Q: What does r²SCAN give for AgFe2SbTe4 (Aem2) (-2.4% isotropic strain within the (001) plane) (remark: doubtful: it relaxed to a cell whose proportions differ from the given one's by over 8%)?
A: The mean atomic volume is 31.2 Å3/atom.

Task: estimate the r²SCAN result for W3Mo3Ni2 (P4mm).
Answer: mean atomic volume 14.4 Å3/atom

Task: estimate the SG4 result for Sc5PSe4 (I4/m) (P = 2 GPa).
Answer: mean atomic volume 18.9 Å3/atom

Q: What does r²SCAN give for NbMo6 (R-3m) (-1.2% isotropic strain within the (0001) plane)?
A: The mean atomic volume is 15.8 Å3/atom.